Ag2MnSiO4 in P-3m1 by PBE+D3(BJ) => a-axis lattice constant 2.763 angstrom, c lattice constant 15.50 angstrom, density 5.878 g/cc, mean nearest-neighbour distance 2.049 angstrom, d_min(Si–first shell) 1.828 angstrom, longest Si–neighbour distance in the first coordination sphere 1.828 angstrom